DFT results

formula, case, method, remark, shortest N-Ta bond length between adsorbate and surface [Å]
"NMe3 adsorbed on bare cubic TaN(100), distorted", "molecular adsorption, coverage 0.65 nm⁻²", rev-vdW-DF2, "the thin slab distorts; the surface is metastable, as it has a lower form", 2.45